We ran rSCAN on MgCdSe2 (magnesium cadmium selenide) (space group #31) (remark: doubtful: it includes the strain energy of another functional's geometry) and found that its energy relative to the I-42d order is 0.817 meV/atom.
When In2PAs (space group #31) is calculated with GFN1-xTB (tight binding), the energy relative to the I-42d order is 4.453 meV/atom.
We ran MACE-MPA-0 (machine-learned potential) on copper indium selenide (space group #31) and found that its energy relative to the I-42d order is 51.20 meV/atom.
When zinc silicon diphosphide (space group #40) is calculated with PET-MAD-S 1.6 (machine-learned potential), the energy relative to the I-42d order is 58.98 meV/atom.